Relaxed structures from a DFT study of N on P's site next to interstitial H in InP (F-43m)

They can include metastable forms, forms that only their symmetry keeps from distorting, and reference structures, such as a clean host or a free molecule. Many lattices were held, and may come from another functional. Learned potentials proposed many of the starting structures, and made any amorphous part.

A supercell with the defect (1 H, 108 In, 1 N and 107 P atoms, charge +1), relaxed in r2SCAN:
217
Lattice="0 0 17.7201 0 17.7203 0 -17.7203 0 0" pbc="T T T"
In -5.902 -0.001 0
In -8.849 2.956 0.005
In -2.959 2.969 0.038
In -5.907 5.9 0.004
In -14.765 8.871 0.005
In -8.851 8.87 0.003
In -2.954 8.863 0.011
In -11.821 11.814 0.004
In -5.898 11.823 0.005
In 0 11.818 0.001
In -14.752 14.762 0.039
In -8.858 14.767 0.011
In -2.9 14.821 0.203
H -1.127 16.591 1.128
P -4.355 1.392 1.485
P -16.191 1.528 1.506
P -10.328 1.476 1.478
P -7.351 4.4 1.486
P -13.261 4.459 1.492
P -1.473 4.455 1.473
P -16.244 7.392 1.478
P -10.324 7.396 1.489
P -4.435 7.384 1.477
P -7.376 10.345 1.482
P -1.48 10.344 1.481
P -13.32 10.368 1.486
P -10.337 13.285 1.477
P -4.437 13.284 1.522
P -16.327 13.364 1.485
P -13.264 16.247 1.474
P -7.376 16.239 1.48
N -1.721 15.997 1.722
In -5.858 2.901 2.944
In -8.849 5.884 2.948
In -11.836 8.87 2.948
In -14.818 11.861 2.944
In -0.202 14.82 2.899
In -2.899 17.517 2.898
In -11.81 2.939 2.958
In -0.038 2.969 2.958
In -14.781 5.911 2.958
In -2.961 5.919 2.961
In -5.923 8.845 2.958
In -0.011 8.862 2.954
In -8.876 11.797 2.959
In -2.981 11.774 2.981
In -5.946 14.739 2.981
In -11.802 14.759 2.961
In -14.752 17.681 2.959
In -8.858 17.709 2.953
P -1.485 1.391 4.354
P -13.303 1.467 4.426
P -7.372 1.465 4.42
P -16.253 4.417 4.426
P -10.336 4.421 4.428
P -4.419 4.41 4.419
P -13.299 7.384 4.429
P -7.39 7.366 4.435
P -1.477 7.383 4.435
P -16.254 10.347 4.42
P -10.355 10.33 4.435
P -13.31 13.3 4.42
P -1.522 13.283 4.437
P -16.328 16.235 4.355
P -10.337 16.243 4.435
P -4.436 16.198 4.436
P -4.452 10.308 4.452
P -7.413 13.268 4.452
In -0.001 -0.001 5.902
In -14.773 2.947 5.907
In -8.85 2.945 5.897
In -2.943 2.9 5.858
In -11.813 5.906 5.898
In -5.902 5.886 5.901
In -0.004 5.899 5.906
In -8.87 8.85 5.907
In -2.958 8.845 5.923
In -14.775 8.869 5.898
In -11.834 11.818 5.903
In -5.925 11.796 5.924
In -0.005 11.823 5.898
In -2.981 14.739 5.946
In -14.819 14.776 5.859
In -8.876 14.762 5.923
In -11.821 17.716 5.906
In -5.897 17.714 5.897
P -16.25 1.47 7.379
P -10.333 1.47 7.374
P -4.42 1.466 7.372
P -13.292 4.428 7.373
P -7.382 4.42 7.381
P -1.486 4.399 7.351
P -16.25 7.387 7.374
P -10.343 7.377 7.385
P -4.435 7.366 7.389
P -13.3 10.338 7.382
P -7.399 10.322 7.399
P -1.482 10.345 7.376
P -16.254 13.3 7.373
P -10.355 13.285 7.39
P -4.452 13.268 7.412
P -13.321 16.234 7.351
P -7.376 16.238 7.375
P -1.48 16.239 7.376
In -5.898 2.945 8.849
In -11.805 2.956 8.846
In -0.005 2.955 8.849
In -14.764 5.915 8.846
In -2.948 5.885 8.849
In -11.836 14.772 8.85
In -14.765 17.716 8.849
In -8.856 5.904 8.856
In -11.816 8.864 8.856
In -5.907 8.85 8.87
In -0.003 8.87 8.85
In -14.775 11.822 8.851
In -8.87 11.814 8.87
In -2.958 11.798 8.876
In -5.923 14.762 8.876
In -0.01 14.767 8.858
In -8.851 17.717 8.85
In -2.953 17.709 8.857
P -13.284 1.475 10.321
P -7.374 1.471 10.332
P -1.478 1.476 10.328
P -16.246 4.436 10.321
P -10.333 4.428 10.333
P -4.429 4.422 10.335
P -13.292 7.387 10.333
P -7.385 7.378 10.342
P -1.489 7.396 10.324
P -16.25 10.346 10.334
P -10.343 10.335 10.343
P -13.299 13.292 10.336
P -1.477 13.286 10.337
P -16.244 16.242 10.329
P -10.325 16.232 10.325
P -4.434 16.243 10.337
P -4.435 10.331 10.354
P -7.39 13.285 10.355
In -17.712 0.009 11.794
In -11.789 0.005 11.789
In -2.959 2.941 11.809
In -14.753 2.968 11.79
In -8.847 2.956 11.805
In -17.715 5.932 11.788
In -11.806 5.915 11.805
In -5.898 5.907 11.813
In -14.764 8.873 11.805
In -8.856 8.864 11.816
In -2.948 8.871 11.835
In -11.814 11.822 11.814
In -5.902 11.819 11.833
In -0.004 11.814 11.821
In -14.781 14.762 11.81
In -8.85 14.772 11.836
In -2.961 14.76 11.802
In -5.907 17.716 11.82
P -16.234 1.487 13.274
P -10.321 1.475 13.284
P -4.426 1.468 13.303
P -13.283 4.437 13.283
P -7.373 4.429 13.291
P -1.494 4.46 13.26
P -16.246 7.399 13.283
P -10.333 7.387 13.291
P -4.429 7.385 13.298
P -13.292 10.347 13.292
P -7.382 10.339 13.3
P -1.486 10.369 13.321
P -16.253 13.294 13.304
P -10.336 13.292 13.299
P -4.42 13.3 13.31
P -13.261 16.228 13.261
P -7.351 16.234 13.32
P -1.473 16.247 13.265
In -14.705 0.018 14.705
In -17.703 3.017 14.703
In -5.908 2.948 14.772
In -11.79 2.967 14.753
In -14.753 5.93 14.753
In -8.847 5.915 14.764
In -2.959 5.911 14.78
In -11.805 8.873 14.764
In -5.897 8.871 14.775
In -0.005 8.871 14.764
In -14.773 11.812 14.773
In -8.851 11.823 14.775
In -2.943 11.862 14.819
In -11.81 14.762 14.781
In -5.859 14.776 14.819
In -0.038 14.762 14.752
In -8.849 17.716 14.764
In -2.959 17.683 14.751
P -13.274 1.487 16.233
P -7.379 1.471 16.249
P -1.507 1.53 16.191
P -16.234 4.447 16.233
P -10.321 4.436 16.245
P -13.284 7.398 16.245
P -7.374 7.388 16.249
P -1.479 7.392 16.244
P -16.25 10.34 16.249
P -10.333 10.346 16.249
P -16.192 16.215 16.193
P -10.329 16.242 16.244
P -4.427 4.418 16.252
P -4.42 10.348 16.254
P -13.304 13.294 16.253
P -7.373 13.3 16.254
P -1.484 13.366 16.328
P -4.355 16.235 16.327
In -17.357 0.365 17.356
In -11.794 0.009 17.711
In -14.704 3.016 17.702
In -17.712 5.927 17.711
In -11.788 5.931 17.715
